First-principles data

r2SCAN on r2SCAN+rVV10 geometries predicts that a surface N atom (bonded to H and Si, and to Si of the adsorbate; 0.2 Å below the adsorbate-free surface's top heavy atom) beside reacted SiF4 (split into F3Si (on N) and F (on Si)) on amorphous Si3N4 with NH2 and NH surface densities of 4.3 and 4.3 nm⁻², respectively (at a coverage of 0.86/nm²) (remark: one small patch, and a learned potential made the glass; the surface is metastable, as it has a lower form; other products may be lower) has a ground-state Bader charge of N of -1.99 e and a Q_Bader of N (final state, incl. core-hole charge) of -1.57 e.

r2SCAN on r2SCAN+rVV10 geometries predicts that a surface N atom (bonded to H and 3 Al; level with the adsorbate-free surface's top heavy atom) beside reacted HF (split into F (on Al) and H (on N)) on pristine AlN(10-10) (at a coverage of 1.08/nm²) (remark: other products may be lower) has a ground-state Bader charge of N of -2.03 e and a Q_Bader of N (final state, incl. core-hole charge) of -1.59 e.